DFT results

cobalt(II) chromate (I4̄) was studied in r²SCAN, where its net magnetic moment equals 0.00 μB per atom.